- BiInSe3, sheet: HSE06+D4 (remark: doubtful) EA 4.36 eV
- Sr2TiNbO6 (space group P4/mmm), -2% biaxial strain in the (001) plane: RPBE (remark: doubtful: the k-mesh, or the interpolation on it, may be too coarse) electronic density of states near the Fermi level (within about 0.2 eV) 0.201 states/eV per atom
- CrAlBr<sub>6</sub>, two-dimensional (2D) nanosheet, in the unit cell of CrFeBr<sub>6</sub>: DFT-HSE06 magnetization M 0.38 μB/atom
- Sr<sub>2</sub>CuO<sub>2</sub>Br<sub>2</sub> (space group I4/mmm), ε_[001] = +0.75%, uniaxial: rev-vdW-DF2+U calculated bandgap energy 0.00 eV